Computed values

The (110) face of InNbRu2 in #225 (InNbRu2-terminated, with InNbRu2 beneath) was studied in DFT-r2SCAN, where its surface energy σ equals 2.23 J/m2.